{"formula": "near-interface Ga vacancy, SiO2 on (1-100) GaN", "case": "d_int = 0.6 Å in GaN (interface #2), 1NN shell: 3 N, 1 O", "xc": "r2SCAN", "remark": "one site in one model; a metastable level in HSE06; a nearby site is lower; a lower state of another sort isn't counted; not converged with the cell's size; the same calculation in HSE06 missed its lab check", "Fermi level position above the GaN VBM where the stable charge state changes between -2 and -3 [eV]": 2.20}
{"formula": "O interstitial near where HfO2 meets the (0001) face of GaN", "case": "4.4 Å into a-HfO2, interface 2 = N-face (000-1) GaN in contact with HfO2, 3 Hf + 1 O bonding in the 0 charge state, 4 Hf bonding in the -2 charge state", "xc": "TASK", "remark": "one site in one model; one charge is only metastable; not converged with the cell's size; the same calculation in HSE06 missed its lab check", "Fermi level position above the GaN VBM where the stable charge state changes between -1 and -2 [eV]": -0.09}
{"formula": "a Ga vacancy near the interface of Al2SiO5 on GaN(0001)", "case": "1.5 Å into the GaN from interface 2, the N face, (000-1), of GaN against Al2SiO5, at a site bonded to 4 N", "xc": "HSE06", "remark": "one site in one model; the defect moves or rebonds away from this site; includes a wider rearrangement of the stack; not converged with the cell's size; this method missed its lab check", "Fermi level position above the GaN VBM where the stable charge state changes between +4 and +3 [eV]": 0.55, "(+4/+3) charge transition level below the CBM of GaN [eV]": 2.66, "E_t − E_v (+4/+3), a-Al2SiO5 [eV]": 1.50, "energy from the +4/+3 transition level up to the amorphous Al2SiO5 CBM [eV]": 4.22, "Fermi level position above the GaN VBM where the stable charge state changes between +3 and +2 [eV]": 1.37, "(+3/+2) charge transition level below the CBM of GaN [eV]": 1.84}
{"formula": "Ga on Al's site near the interface of Al2O3 on GaN(0001)", "case": "1.1 Å into the amorphous Al2O3 from interface 2, the N face, (000-1), of GaN against Al2O3, at a site bonded to 1 N + 4 O", "xc": "HISS", "remark": "one site in one model; the same calculation in HSE06 missed its lab check", "Fermi level position above the GaN VBM where the stable charge state changes between +1 and 0 [eV]": 0.49}